Computed values

ωB97M-V/SMD//B3LYP-D4 predicts that the fourth intermediate in the aqueous cleavage of the Si-O bond of Si(OSiH3)2(OH)-OH (a cluster model of SiO2) by HF with H3O⁺ (3 further explicit waters, etchant at 1 mol/L, its parts already together, associative path; at this point: adduct) has a Si-O Wiberg bond order (bond to the leaving group) of 0.40, an intrinsic atomic orbital charge on the central Si of 1.93 e, an intrinsic atomic orbital charge on the leaving O of -0.70 e and a Si-F Wiberg bond order (new bond) of 0.51.

r²SCAN + a Boltzmann size-effect model gives B19 IrMo (space group Pmma) ((011) surface orientation, [100] transport direction, no grain boundaries, purely diffuse surface scattering) (remark: not checked against measurements; its bulk resistivity comes from a calculation that missed its lab check; the phonons aren't converged) a thin-film resistivity at 295 K (5 nm thick) of 17.2 μΩ cm, a thin-film resistivity at 295 K (10 nm thick) of 14.3 μΩ cm and a thin-film resistivity at 295 K (20 nm thick) of 12.7 μΩ cm.

r2SCAN predicts that a complex of a titanium substitutional on hafnium and a hydrogen interstitial in zircon-type HfO₄Si (charge +1, C1 symmetry, local vibrational mode: the 4th highest of 4, in a phonon gap) has a share of the mode's kinetic energy (on the defect's H) of 0.36, a share of the mode's kinetic energy (on an O 0.99 Å from the defect's H) of 0.32, a share of the mode's kinetic energy (on a nearby Si) of 0.21 and an angle of the motion from the c axis (for the defect's H) of 22 degrees.

binary-encounter-Bethe (BEB) theory on Hartree-Fock orbitals with an ωB97M-V threshold predicts that gaseous GeS (name: germanium monosulfide) (remark: not checked against measurements) has a total electron-impact ionization cross section at 12 eV of 1.00 Å², a total electron-impact ionization cross section at 15 eV of 2.53 Å², a total electron-impact ionization cross section at 20 eV of 4.53 Å², a total electron-impact ionization cross section at 30 eV of 6.68 Å², a total electron-impact ionization cross section at 50 eV of 7.78 Å² and a total electron-impact ionization cross section at 70 eV of 7.60 Å².

r²SCAN on r²SCAN+rVV10 geometries gives the reaction Si-O + NH3 → Si-NH2 + H-O of one molecule with one Si-O bond in porous organosilicate glass (SiCOH) with two methyl groups to three Si (modelled as Si27C18O45H54) (lowest found in a search over such bonds) (remark: the same calculation in r2SCAN+rVV10 missed its lab check on reaction energies; the glass is a bond-switching model) a reaction energy (from the free gas and the empty glass, negative if favourable) of 0.21 eV.

CCSD(T)//ωB97X-D3(BJ) predicts that the gas-phase dissociative ionization e⁻ + NbI3 → NbI2⁺ + I + 2 e⁻ (remark: not checked against measurements; includes a large, rough spin-orbit shift) has a thermochemical threshold energy at 0 K of 10.55 eV.

optB88-vdW//rev-vdW-DF2 gives surface-bound CHC on the mixed Al/Sc-terminated (111) plane of Al₃Sc (in-plane cell area 1.16 nm²) (remark: not checked against measurements; the surface itself rearranges; may be far too high, as forms that rebuild the surface were set aside) a mean formation energy per adsorbate (10.3 per nm², against CH4(g) and H2(g)) of 3.50 eV.

r²SCAN+rVV10 gives the band of the Si-Si stretch of SiH2 bonded to two Si (mixed with the motion of the slab's own bonds; the lower in wavenumber of 2 such; one mode per cell) at the reacting site after the step SiH2(g) → SiH2* (at the two atoms of one dimer (bare Si and bare Si)) on clean, 2×1-reconstructed (001) face of silicon (in-plane cell area of 2.4 nm²) (remark: not checked against measurements; this method's intensities are noisy on Si and Ge, and weak ones by twofold or more; the product may have lower forms; less sure, as it couples to atoms that were held) an infrared intensity (per cell, field normal to the surface) of 0.0 km/mol.

HSE06 gives H interstitial in amorphous In-Ga-Zn-O (In:Ga:Zn = 2:1:1) (N = 171 atoms, sample 6) (remark: a learned potential made the glass; the activation energy is too high, to judge by measurements) a long-range migration barrier from the deepest site (charge +1) of 1.27 eV.

LAK on r²SCAN geometries gives H-doped β-Ga₂O₃ (C2/m, 2.78% of O sites substituted, 1.6×10²¹ cm⁻³) (r2SCAN cell dimensions of the dopant-free crystal, periodic neutral dopants, site 3-fold coordinated by Ga (1 of these tetrahedral), local point group m, spin-orbit effects excluded) (remark: not checked against measurements; another form is close in energy, and other methods may prefer it) a dopant scattering potential for electrons (rms matrix element times cell volume, between states 0.67 Å⁻¹ apart and 1.21 eV from the band edge) of 160 eV Å³.

r²SCAN+rVV10 predicts that a C atom (bonded to 3 H and C) of gaseous trichloro(propyl)silane (Si(nPr)Cl3) (free molecule) has a bond length C-H of 1.09 Å and a bond length C-C of 1.52 Å.

PBEsol ΔSCF on r²SCAN+rVV10 geometries gives a Si atom (in Cl2Si; bonded to 2 Cl, and to O and Ir of the surface) of reacted Si2Cl6 (split into Cl2Si (on Ir and O), Cl3OSi (with O from the slab, on Ir) and Cl (on Ir)) on Ir(111), with a quarter layer of O in fcc hollows (2×2) (coverage 0.98 per nm²) (remark: not checked against measurements; other products may be lower) a core-level Si 2p3/2 binding-energy shift (relative to Si bonded to 3 Cl and Si in gaseous Si2Cl6, after adding the adsorbate-free surface's work function) of -1.89 eV.